{"compound": "MoAl4", "space_group": "Cm", "system": "Mg substituting for Mo (10-fold site), 1 in 6", "method": "PET-OMAD-S (machine-learned potential)", "substitutional energy [eV]": 1.99}